At the MS-B86bl level, the (010) surface of V2Ru (Cmcm) (12.6 Å film) (remark: doubtful: it includes the strain energy of another functional's geometry) shows a surface energy of 2.61 J/m². According to WC, Pb4MgSeS4 (I4/m) (remark: doubtful: it includes the strain energy of another functional's geometry) has a ΔEf of -0.82 eV atom⁻¹. At the HSEsol+SOC level, the (100) surface of iridium palladium silicide (Ir2PdSi2) (P4/mbm, tetragonal) (10.5 Å thick film) shows a mean density of states in a window of roughly ±0.2 eV centred on EF of 0.334 states/eV per atom. According to r²SCAN, a substitutional Si impurity at the Al site (Si_Al) (8-fold site) in intermetallic HfNi4Al3 (R-3m, rhombohedral) (1 out of 12) has a mean density of states in a window of roughly ±0.4 eV centred on EF of 0.521 states/eV per atom. At the r²SCAN level, CaCo4As2 (P42/mnm) shows a mean density of states in a window of roughly ±0.4 eV centred on EF of 0.702 states/eV per atom, a spin polarization near the Fermi level of -44.79 % and a highest spin magnetic moment among all atomic sites of 1.731 Bohr magnetons. At the OFR2 level, platinum palladium selenide (PtPdSe4) (C2/m, monoclinic) shows a mean density of states in a window of roughly ±0.2 eV centred on EF of 0.323 states/eV per atom. At the r²SCAN level, intermetallic Zr2AgAl2 (P4/mbm, tetragonal) shows a volume of 19.1 A^3/atom. At the HSE06 level, a substitutional Nb impurity at the Cd site (Nb_Cd) in tetragonal CdCu2GeSe4 (1 out of 4) shows a calculated E_LUMO − E_HOMO of 0.000 eV. At the HISS level, Sc5CNCl7 (Cm, monoclinic) (middle dopant–dopant configuration) shows a mean density of states in a window of roughly ±0.4 eV centred on EF of 0.111 states/eV per atom. At the r²SCAN level, the neutral W vacancy (Vac_W) (site 2 of 2) in tungsten molybdenum vanadium selenide (W2MoVSe8) (Pmm2, orthorhombic) (24-atom supercell) (remark: doubtful: a missing or small moment may come from starting with too little spin, or none) shows a mean density of states in a window of roughly ±0.4 eV centred on EF of 0.607 states/eV per atom. According to GGA-PBEsol, the neutral Ti vacancy (V_Ti) (8-fold site) in intermetallic Ti5Co3 (P63/mcm, hexagonal) (32-atom supercell) has a mean density of states in a window of roughly ±0.4 eV centred on EF of 1.110 states/eV per atom. According to optB88-vdW, a neutral Sr interstitial in Sr2SnGe2 (P4/mbm) (30-atom cell) (remark: doubtful: the cell's symmetry or starting geometry may have kept it from a lower structure) has a mean density of states in a window of roughly ±0.4 eV centred on EF of 0.389 states/eV per atom. At the PET-OMAD-S (machine-learned potential) level, Ga2Al3As3Sb2 (Imm2) shows a Debye temperature (elastic) of 298.4 K. According to PET-OMAD-S+D3(BJ) (machine-learned potential), ScBi3S6 (P21/m) has a B0 of 59 GPa. According to GGA-PBEsol, strontium nickel zinc fluoride (SrNi2ZnF8) (Cmmm, orthorhombic) (remark: without LO-TO splitting) has a highest optical phonon frequency at Γ of 500 1/cm. According to r2SCAN+rVV10, a substitutional In impurity at the Si site (In_Si) in monoclinic Pt3Si (1 out of 8) has a mean density of states in a window of roughly ±0.4 eV centred on EF of 0.353 states/eV per atom.